When an O vacancy with added S near the interface of amorphous La2O3 on amorphous SiO2 (1.8 Å into the amorphous La2O3 from interface 1) is calculated with HISS (remark: one site in one model; a metastable level in HSE06; the glass itself may hold the carrier; includes a wider rearrangement of the stack; its depth differs with its charge; a broken-symmetry spin state; the same calculation in HSE06 missed its lab check), the (-1/-2) charge transition level above the a-La$_2$O$_3$ VBM is 5.20 eV.